According to r²SCAN, KFe₂Se₃ (space group Cmcm) has a c-axis hole effective mass of 0.90 mₑ, a hole effective mass along a of 1.6 mₑ and a hole eff. mass (b direction) of 2.5 mₑ.